Calculated properties

With PBEsol+D3, we obtain for the rutile-type ZnF$_2$ (110) surface (13.6 Å thick layer) an E$_{surf}$ of 0.8 J/m^2.

Calculations on neutral carbon at an interstitial site (C$_\text{i}$) in B20 NiSi (supercell of 32 atoms, under silicon-rich conditions) with r2SCAN (remark: doubtful: it includes the strain energy of another functional's geometry) yield a formation energy E$_f$ of 3.4 eV.

Calculations on the Al$_2$CS (11$\bar{2}$0) surface in R3m, rhombohedral (6.9 Å thick layer) with r2SCAN (remark: doubtful: it includes the strain energy of another functional's geometry) yield an E$_{surf}$ of 1.3 J/m^2.

With PBEsol, we obtain for ordered In$_{0.6}$Al$_{0.4}$P$_{0.6}$As$_{0.4}$ in R3m, rhombohedral a directionally averaged hole effective mass (harmonic mean) of 0.146 mₑ.

With r2SCAN, we obtain for the NiCu$_2$ (111) surface in Fm$\bar{3}$m, cubic (9.3 Å thick layer) a vacuum work function of 5.1 eV.

Calculations on an isolated sheet of CdTeMoO$_6$ in P$\bar{4}$2$_1$m, tetragonal (2L) with r2SCAN+rVV10 yield a valence band maximum below the vacuum level of 8.3 eV.

Calculations on neutral hydrogen at an interstitial site (H$_\text{i}$) in ordered W$_{0.875}$Mo$_{0.125}$ in C2/m, monoclinic (periodic cell with 32 atoms) with r2SCAN yield an electronic density of states near the Fermi level (within about 0.4 eV) of 0.445 states/eV per atom.

Calculations on a tantalum substitutional on vanadium (Ta$_\text{V}$) in cubic Laves phase ZrV$_2$ (1 out of 16) with PBE yield a substitution energy of 0.0 eV.